Computed values

Compound & System & Method & Remark & Surface segregation energy from an interstitial site in bulk W, solute at its most stable site on either fracture surface (negative if bound) [eV] \\
\hline
O at a Σ17(530)[001] STGB of bcc W & areal solute density 1/0.88 nm⁻² & r2SCAN & not checked against measurements & -5.85 \\